Computed values

According to PET-OMat-S (machine-learned potential), PdNi3Au3In5 in P3m1 has a volume of 19.7 Å³ per atom.

At the LDA (VWN) level, Sn4C2TeSe in P-6m2 shows a density of electronic states g(E) within roughly 0.2 eV on either side of the Fermi level of 0.436 states/eV per atom.

According to vdW-DF-C09, TaMoNiAl in F-43m (+1.5% uniaxial strain along [001]) has a computed E_gap of 0.00 eV.

At the rVV10 level, C6H16CoN10O8 in P-1 (+1.2% biaxial strain in the (001) plane) shows a largest single-site spin moment (m_max) of 2.601 Bohr magnetons, an elastic strain energy of 0.301 meV/atom and a mean in-plane stress (negative in compression) of 0.454 GPa.

According to rVV10, C18H16Cl2N4O2Te2 in P-1 has a bulk modulus B of 13 GPa.

According to r2SCAN, Sr2Bi2O2Se3 in C2/m (+3% biaxial strain in the (001) plane, other dimensions held) has a computed E_gap of 1.46 eV.

According to PBEsol, Sr2CdO3 in I4/mmm (remark: doubtful) has a hole effective mass mh* harmonically averaged over directions of 1.239 m₀.

At the r2SCAN level, BeMnO2 in I-42d (remark: not the ground state) shows a magnetic moment per atom of 1.25 Bohr magnetons per atom.

At the r²SCAN+rVV10 level, SnPbCd2Br4I4 in P-1 shows a volume of 35.4 Å³ per atom.

According to PET-OMat-S+D3(BJ) (machine-learned potential), FeSCl7 in P1 has a formation energy per atom of -0.78 eV/atom.

According to HSE06, Ba2Sr2Se3Te in Pmmm (+2% biaxial strain in the (001) plane, other dimensions held) has a computed E_gap of 2.74 eV.

According to GW (G0W0 from HSE06), wolframite-type ScTaO4 in P2/c (+2.4% uniaxial strain along [010]) has a computed Eg^dir of 6.412 eV.